1. planar-constrained hexagonal h-GaN with 4.17% of the cations replaced by Li and 8.33% by Hf, unstressed, disorder represented by a single Ga₄₂Hf₄Li₂N₄₈ quasirandom cell: LDA (remark: not checked against measurements) lattice parameter a 3.321 Å, c 4.631 Å
2. tantalum(IV) carbide in Fm3̄m, freestanding nanowire (growth direction [100], diameter 1.01 nm), 32 atoms/cell, cell formula Ta₁₆C₁₆: r²SCAN (remark: this method missed its lab check on elements' work functions) work function Φ 3.63 eV
3. gas-phase reaction CuCp(PMe3) → CuCp + PMe3: a collision-limit estimate on ωB97M(2)//PBE0-D3(BJ) (remark: not checked against measurements) log10(k∞,max/s⁻¹) at 200 °C -9.4, log10(k∞,max/s⁻¹) at 300 °C -4.6, log10(k∞,max/s⁻¹) at 400 °C -1.3
4. anatase TiO2 in I41/amd, vacancy of Ti, net spin 1 μB at charge -1 and 0 μB at charge -2, in a metastable form at charge -2: HISS (remark: one charge is never the lowest (negative U); the host also self-traps holes; such values missed their lab check) vertical emission energy for recombination of a valence band hole with the defect in charge state -2 1.18 eV
5. gaseous TaCpCl4, name: tetrachloro(cyclopentadienyl)tantalum: binary-encounter-Bethe (BEB) theory on G0W0 levels//ωB97X-D3(BJ) (remark: not checked against measurements) maximum total electron-impact ionization cross section 30.1 Å², electron energy at the ionization cross section maximum 69 eV
6. hydrogenated amorphous silicon carbide (a-SiC:H, 42 at.% H, Si₄₀C₄₄H₆₀ cell), reaction Si-CH3 + CH3OH → Si-OCH3 + CH4 of one molecule with one Si-CH3 bond, attack at Si in 4-fold C coordination, breaking a typical 1.88 Å bond to C, which has 3 H and 1 Si nearest neighbors and bond angles of 106°, 108° and 120° with that bond: PBE0-D3(BJ) on r2SCAN+rVV10 geometries (remark: the glass is a bond-switching model) calculated supercell bandgap at the Γ point prior to insertion of the molecule 4.47 eV, calculated Γ-point electronic gap of the cell in the initial state (molecule in place, not yet reacted) 4.46 eV, calculated transition-state band gap at Γ 4.44 eV, calculated Γ-point band gap of the product supercell 4.46 eV
7. (1 1 1) indium monophosphide surface in F4̄3m, P atom 1.29 Å beneath the outermost atom on one side of a stepped slab, thickness 20.5 Å, in-plane cell 8.35 Å × 8.35 Å, cell angle 60°: r²SCAN (remark: may depend on the slab's thickness) net Bader charge -0.94 e, shortest phosphorus-indium distance 2.594 Å
8. Rh(c-CCHCHCHCH)(CO)₂* → Rh(CO)₂* + c-CCHCHCHCH* on Rh(100): RPBE//rev-vdW-DF2 (remark: this method puts whole depositions too far uphill; an adsorbate's ring lies on the surface, and has nearly left its metal) reaction energy with each species adsorbed separately 0.42 eV
9. Sc-doped polar orthorhombic Hf₀.₂₅Zr₀.₇₅O₂ (Pca2₁) with Sc on 12.5% of cation sites and charge-compensating vacancies on 3.12% of O sites, 0 GPa, Zr₂₁Hf₇Sc₄O₆₂ quasirandom supercell, single configuration, single domain, 1-axis on the long axis, 3-axis on the polarization vector as defined from cubic fluorite: LDA (remark: not checked against measurements; the polar phase is strongly distorted) 31 component of the piezoelectric stress tensor e 1.68 C/m2, 32 component of the piezoelectric stress tensor e -1.11 C/m2, 15 component of the piezoelectric stress tensor e 0.35 C/m2, 24 component of the piezoelectric stress tensor e 1.10 C/m2
10. 5-atom Pd cluster on θ-TaN(0001) with a full layer of NH in the sites of the next N, minimum-energy configuration found, non-reacted with the surface: r2SCAN+rVV10 (remark: this method missed its lab check; the program warned about an electronic state; the slab's magnetism may be an artefact; this method wrongly makes the bulk metal magnetic; an idealized termination) formation energy per atom relative to the bulk metal 1.97 eV
11. amorphous In-Ga oxide (In:Ga = 1:2), O atom (neighbours Ga at 1.87 Å (which has 5 O), In at 2.10 Å (5 O), In at 2.17 Å (6 O), In at 2.47 Å (6 O)), defect-free, quenched sample 5, 1 eV broadening, energy scale calibrated to ZnO's measured peak: r2SCAN with half a core hole (remark: such values missed their lab check; a learned potential made the glass) O K-edge absorption threshold (taken at a cross-section of 0.25 Mb) 531.91 eV, centre of gravity of the oxygen K-edge X-ray absorption spectrum over 528–548 eV 538.93 eV, photon energy of the 1st of 3 absorption maxima at the oxygen K edge 533.6 eV, absorption peak position E_peak at the O K edge (peak 2 of 3) 535.3 eV, E_peak (O K-edge absorption, peak 3 of 3) 539.1 eV
12. zirconium boride in P6/mmm, migration of the O interstitial: RPBE on rescaled r2SCAN geometries (remark: not checked against measurements) classical (001) in-plane migration barrier (no ZPE) 1.01 eV, diffusion barrier in the (001) plane with r2SCAN zero-point correction 0.97 eV
13. cubic Y2O3 in Ia-3, Bi on Y's site, on the Y site with 6 O neighbours at a mean 2.28 Å, net spin 0 μB at charge 0 and 1 μB at charge -1: HSE06 (remark: one charge is never the lowest (negative U)) acceptor ionization energy (-1/0) 4.77 eV, charge-state transition level (-1/0) under the CBM 0.89 eV
14. O vacancy capturing one H in amorphous In-Nb-O (In:Nb = 5:1), averaged over sites, E_F = CBM, ½O₂ and ½H₂ references: r²SCAN (remark: a learned potential made the glass; not checked against measurements; single trapped electrons weren't searched, and may be lower in hybrids; some of its traps are shallow in r2SCAN, and may ionise in a larger cell) defect formation energy, q = -1 4.69 eV
15. cubic diindium trioxide, nearest-neighbor C_{O}–Sn_{In} pair, charge 0, spin 1/2, on the In site with 6 O at a mean 2.18 Å, about C1 symmetry, nucleus: O with 4 In at 2.12 to 2.32 Å, 2.98 Å from the atom with the most spin: DD-PBE0 on HSE06 geometries ¹⁷O hyperfine coupling (A_xx + A_yy + A_zz)/3 -19.4 MHz, electron–nuclear dipolar coupling constant T for ¹⁷O (A∥ = A_iso + 2T) -8.28 MHz, C_Q(¹⁷O) 3.17 MHz, integrated spin magnetization in the atom's Voronoi volume 0.045 electrons
16. gaseous Fe(CO)3(thf)⁻, doublet, anion of: tricarbonyl(tetrahydrofuran)iron: ωB97X-D3(BJ) Hirshfeld charge q(Fe) -0.12 e, minimum Hirshfeld charge on a single CO ligand -0.33 e, highest net charge on an individual carbonyl ligand from Hirshfeld population analysis -0.29 e, Hirshfeld group charge of tetrahydrofuran 0.08 e, Hirshfeld spin density on Fe 1.37, lowest net spin N_α − N_β on one CO ligand (Hirshfeld partitioning) -0.13
17. isolated Sn adatom on Pd(100): transition-state theory on r2SCAN+rVV10 with PBEsol's prefactor (remark: this method missed its lab check on barriers; the slab's magnetism may be an artefact; the prefactor is assumed, and may be tenfold off) exchange rate per path with a surface atom at 25 °C 0.0035 s⁻¹, exchange rate per path with a surface atom at 100 °C 3.6 s⁻¹, exchange rate per path with a surface atom at 250 °C 9400 s⁻¹, exchange rate per path with a surface atom at 400 °C 740000 s⁻¹
18. 2H-molybdenum(IV) telluride in P6₃/mmc, point defect Co_{Mo}: G0W0@r2SCAN + r2SCAN+rVV10 relaxation energies (remark: less sure for a partly filled d or f shell; not converged with the cell's size; not checked against measurements) charge-state transition level (0/+1) referenced to the VBM 0.22 eV
19. gas-phase dissociative ionization e⁻ + SbH(NEtMe)2 → Sb(NEtMe)2⁺ + H + 2 e⁻: r2SCAN-D4//ωB97X-D3(BJ) (remark: not checked against measurements) 0 K thermochemical limit for the reaction 8.42 eV
20. initially bare Au(100), after adsorbing 5.9 F per nm², reaction HF(g) → F(surface) + 1/2 H2(g), 1.34 nm² cell: RPBE//r2SCAN+rVV10 (remark: r2SCAN+rVV10 missed its lab check) mean reaction energy between zero coverage and this coverage 1.16 eV
21. S_Si–H complex near the Si(001)/Si₄O₅N₂ interface, 2.9 Å from interface 1 on the Si side: HSE06 (remark: one site in one model; this method missed its lab check) ε(+1/0) − E_VBM, Si 1.07 eV
22. decomposition of SiH₃CH₃* to CH₃* + SiH₃* on Si-terminated Mo₃Si(110) with an overlayer of 8.9 Si atoms nm⁻², surface cell area 1.35 nm²: r2SCAN+rVV10//rev-vdW-DF2 (remark: the same calculation in rev-vdW-DF2 missed its lab check on clean surfaces' barriers; the surface itself rearranges; it binds differently on the clean surface) transition-state energy relative to that on the clean surface, both referenced to the gas phase 1.58 eV
23. bare Co(0001) slab, surface Co atom (bonded to 9 Co, and to Cl of the adsorbate; 0.1 Å above the adsorbate-free surface's top heavy atom; one of 9 alike) beside reacted PCl3 (split into P (on Co) and 3 × Cl (on Co)), surface concentration Γ = 1.19 nm⁻²: r2SCAN on r2SCAN+rVV10 geometries (remark: other products may be lower) Bader atomic charge q(Co) in the electronic ground state 0.13 e, Bader charge of Co with the core hole (hole charge included) 0.01 e, ground-state spin moment on the cobalt atom 1.84 μB, Co local magnetic moment (spin part, with core hole) 0.52 μB, range of initial-state Co 2p3/2 core-level shifts among like atoms (max − min) 0.10 eV
24. OH/H-terminated Ge(100)-(2×1) (one of each per dimer, all OH on the same side of the dimer row), surface Ge atom (bonded to H and 3 Ge; 1.6 Å below the adsorbate-free surface's top heavy atom) beside reacted SiH2I2 (split into H3IO2Si (with H2O2 from the slab, with no bond to the surface), H (on Ge) and I (on Ge)), surface concentration Γ = 0.78 nm⁻²: HSE06 ΔSCF on r2SCAN+rVV10 geometries (remark: its lab check passed, but had no case like this; a 3p hole stands in for the 3d one; other products may be lower) binding energy E_b of the germanium 3d5/2 level with respect to the vacuum level of the surface without adsorbates (calibrated to one measured line) 34.03 eV, Ge 3d5/2 core-level shift with respect to the substrate line 0.08 eV